First-principles data

[HSE06@PBE] MoSTe (Cm), sheet, 1 layer (remark: doubtful): electron affinity = 3.19 eV
[DFT-r2SCAN] (110)-oriented chalcopyrite AgGaS2 surface (I-42d), 14.0 Å thick layer: mean distance to the nearest neighbour = 2.319 Å, distance between the film's outermost nuclei = 13.23 Å, shortest distance between two atoms = 2.159 Å
[DFT (LDA)] ordered Hg0.4Zn0.6Se0.2Te0.8 (Imm2) (remark: doubtful: the gap is so narrow that the bands may be crossed or inverted): theoretical smallest direct gap = 0.035 eV
[MACE-MPA-0 (machine-learned potential)] ordered Sc2Mg0.5Zn0.5O4 (F-43m): bulk modulus = 149 GPa